Simulation summary

Na on Zn's site next to Na on Zn's site in wurtzite ZnO [P63mc] (charge -1, spin 1/2, about Cs symmetry, nucleus: Na with 4 O at 2.14 to 2.27 Å, part of the defect, 2.27 Å from the atom with the most spin) was studied in HSE, where its e²qQ/h for ²³Na equals 5.38 MHz, its asymmetry parameter η equals 0.22, its site spin magnetisation (Voronoi-cell integration) equals 0.006 electrons, its s contribution to the site's PAW-sphere spin magnetisation equals -0.001 electrons and its integrated p spin density inside the atomic PAW sphere equals 0.002 electrons.
A nearest-neighbor Ga_Mg–Na_Mg pair in rock-salt magnesia (charge -1, spin 1/2, about C2v symmetry, nucleus: Na with 6 O at 2.21 to 2.23 Å, part of the defect, 2.89 Å from the atom with the most spin) was studied in HSE (remark: this charge is never the stable one), where its e²qQ/h for ²³Na equals 0.48 MHz and its site spin magnetisation (Voronoi-cell integration) equals 0.001 electrons.
A nearest-neighbor Na_Sr–Na_Sr pair in antiferrodistortive STO (charge -1, spin 1/2, about C1 symmetry, nucleus: Na with 8 O at 2.54 to 2.85 Å, part of the defect, 2.83 Å from the atom with the most spin) was studied in PBEsol on HSE06 geometries (remark: this charge is never the stable one; some of the distortion may be the host's own), where its e²qQ/h for ²³Na equals 0.30 MHz and its site spin magnetisation (Voronoi-cell integration) equals 0.000 electrons.
Sn on Si's site next to interstitial Na in alpha-quartz SiO2 [P3221] (charge 0, spin 1/2, about C1 symmetry, nucleus: Na with 6 O at 2.19 to 2.42 Å, part of the defect, 2.89 Å from the atom with the most spin) was studied in HSE, where its e²qQ/h for ²³Na equals -3.77 MHz, its asymmetry parameter η equals 0.37 and its site spin magnetisation (Voronoi-cell integration) equals 0.000 electrons.